First-principles data

formula	symmetry	functional	remark	formation enthalpy [eV/atom]
ordered Cs₂S₀.₅Se₀.₅	#123	LAK	-	-1.26
Al₃PAs₂	#44	r²SCAN	-	-0.67
BaAl2PbO6	R-3	GGA-PBEsol	-	-2.37
RuV₂Ti₂	#166	MACE-MPA-0 (machine-learned potential)	-	-0.21
Au₂SbAsS₄	#1	LDA	doubtful: it includes the strain energy of another functional's geometry	-0.10
Ru3CdAl4	Pmmm	GGA-PBEsol	-	-0.46
SiGeBi2Se6	P31m	r2SCAN+rVV10	doubtful: it includes the strain energy of another functional's geometry	-0.43
Ir₃Si₂	#164	LDA	-	-0.64
MoNbTiP₃	#146	r²SCAN	-	-1.01
Pd₂Fe₂Cr	#139	optB88-vdW	doubtful	0.06
In2TiF6	C2/m	PET-MAD-S 1.6 (machine-learned potential)	-	-2.92
ordered Ba₀.₅Sr₀.₅Pb₂Te₃	#12	WC	doubtful: it includes the strain energy of another functional's geometry	-0.81
CuNa₄RbO₂Se	#123	LDA	-	-1.15
InPdTi₆	#200	LAK	doubtful: it includes the strain energy of another functional's geometry	-0.14
CaSbNO₂	#46	GGA-PBEsol	-	-1.39
VZrCN	R-3m	r²SCAN	-	-1.11
ordered In₂Si₀.₅Ge₀.₅STe₂	#38	HSE	doubtful: it includes the strain energy of another functional's geometry	-0.17
CuAgBi	P63mc	WC	doubtful: it includes the strain energy of another functional's geometry	0.23
BiLaO₂Te	#107	MACE-MPA-0+D3(BJ) (machine-learned potential)	-	-2.14
Al₂Ru₃Si	#65	r²SCAN	-	-0.77
Al₂InMgSr	#44	SevenNet-l3i5 (machine-learned potential)	-	-0.24
AuLiZr₂	#123	HSE	doubtful: it includes the strain energy of another functional's geometry	-0.13
TaVMoRu	F-43m	RPA@r2SCAN	-	-0.29
PtHf₂S₄Se₂	#156	r2SCAN+D3(BJ)	-	-1.36